DFT results

Crystal	Symmetry	Theory	Total magnetic moment per atom [Bohr magnetons per atom]
hexagonal CrP (chromium monophosphide)	P-6m2	r2SCAN meta-GGA	0.00